At the r2SCAN+rVV10 level, K4Ce3HfS8 [R-3m] shows a mean atomic volume of 26.3 Å³/atom.
According to HSE06, Sr4BiSbBr2 [P2/m] has a calculated bandgap energy of 1.34 eV.